orthorhombic HfRuIrZn [Pmmm, orthorhombic] | r2SCAN meta-GGA | shear modulus: 78.7 GPa | E: 210 GPa | Poisson ratio (ν): 0.34 | crystal density: 14.7 g/cm³ | bulk modulus: 215 GPa | universal anisotropy index A^U: 1.5
Bi6SiTe10 [R-3m] | r2SCAN+rVV10 | shear modulus: 20.0 GPa | E: 49.4 GPa | Poisson ratio (ν): 0.23 | crystal density: 7.42 g/cm³ | bulk modulus: 29.1 GPa | universal anisotropy index A^U: 1.5
triclinic Sn₂Si₂O₇ [P1̄, triclinic] | r2SCAN meta-GGA | shear modulus: 53.5 GPa | E: 137 GPa | Poisson ratio (ν): 0.28 | crystal density: 4.88 g/cm³ | bulk modulus: 100 GPa | universal anisotropy index A^U: 0.79
orthorhombic SrIrCuAl₅ [Imm2, orthorhombic] | r2SCAN meta-GGA | shear modulus: 57.0 GPa | E: 140 GPa | Poisson ratio (ν): 0.22 | crystal density: 5.41 g/cm³ | bulk modulus: 83.5 GPa | universal anisotropy index A^U: 0.14
trigonal GeSb₄S₇ [P3̄m1, trigonal] | r2SCAN+rVV10 | shear modulus: 24.4 GPa | E: 60.6 GPa | Poisson ratio (ν): 0.24 | crystal density: 4.61 g/cm³ | bulk modulus: 34.3 GPa | universal anisotropy index A^U: 1.5
Ti2CrGa [P4/mmm] | r2SCAN meta-GGA | shear modulus: 78.0 GPa | E: 197 GPa | Poisson ratio (ν): 0.26 | crystal density: 6.09 g/cm³ | bulk modulus: 139 GPa | universal anisotropy index A^U: 0.19
triclinic La₄AgCu₆S₁₀ [P1̄, triclinic] | r2SCAN meta-GGA | shear modulus: 29.1 GPa | E: 77.2 GPa | Poisson ratio (ν): 0.33 | crystal density: 5.50 g/cm³ | bulk modulus: 73.4 GPa | universal anisotropy index A^U: 0.65
orthorhombic NiRhZnIn [Pmmm, orthorhombic] | r2SCAN meta-GGA | shear modulus: 68.4 GPa | E: 180 GPa | Poisson ratio (ν): 0.32 | crystal density: 9.96 g/cm³ | bulk modulus: 165 GPa | universal anisotropy index A^U: 1.5